Crystal	Symmetry	Method	Frequency of the lowest Γ-point optical mode (negative values denote imaginary frequencies) [1/cm]
Mg2Be4S3Se3	P3m1	PET-MAD-S 1.6 (machine-learned potential)	40.72
Au2 Cu1 Zn1	I-4m2, tetragonal	MACE-MPA-0 (machine-learned potential)	71.45